Q: What does rev-vdW-DF2 give for TaCrTe4 (Pmn21, no. 31)?
A: The DOS within ~0.4 eV of E<sub>F</sub> is 0.445 states/eV per atom, the spin polarization near the Fermi level is -21.81 % and the maximum atom-resolved spin moment is 2.683 Bohr magnetons.